Computed values

| Crystal | Space group | Functional | Remark | Result |
|---|---|---|---|---|
| bismuth niobate (BiNbO4) | Cmc21 | r²SCAN | no self-trapped carrier was found | self-trapping energy EST for electrons 0.00 eV |
| TiV2O7 | Pa-3 | r²SCAN | no self-trapped carrier was found | self-trapping energy EST for electrons 0.00 eV; self-trapping energy of a metal- or metalloid-centered electron polaron 0.00 eV |
| Li2CdTiO4 | I-42m | r²SCAN | no self-trapped carrier was found | self-trapping energy EST for electrons 0.00 eV; self-trapping energy of a metal- or metalloid-centered electron polaron 0.00 eV |
| ScGaO3 | C2/m | r²SCAN | no self-trapped carrier was found | self-trapping energy EST for electrons 0.00 eV |
| ZrSnO4 | P2/c | r²SCAN | - | self-trapping energy EST for electrons 0.28 eV; depth of the electron polaron state below the conduction band minimum 1.45 eV |
| BaZn2O3 | Cmc21 | r²SCAN | no self-trapped carrier was found | self-trapping energy EST for electrons 0.00 eV |
| magnesium niobate (MgNb2O6) | P42/mnm | r²SCAN | - | self-trapping energy EST for electrons 0.31 eV; depth of the electron polaron state below the conduction band minimum 1.40 eV; self-trapping energy of a metal- or metalloid-centered electron polaron 0.31 eV |
| NaCuO | I4/mmm | r²SCAN | no self-trapped carrier was found | self-trapping energy EST for electrons 0.00 eV |